First-principles data

Q: What does harmonic transition-state theory on rev-vdW-DF2 give for the step cyclo[CH(SiI₂)CHCHCHCH]* → (C5H5)* + SiI₂* on Si/Ti-terminated C54-TiSi₂(131) (axes a < b < c) (remark: this method missed its lab check on barriers)?
A: The log10 of the forward rate coefficient in s⁻¹ at 200 °C is 6.2, the log10 of the forward rate coefficient in s⁻¹ at 300 °C is 7.4, the log10 of the forward rate coefficient in s⁻¹ at 400 °C is 8.3 and the common logarithm of the rate constant of the back reaction in s⁻¹ per site, at 300 °C and unit coverages is 1.1.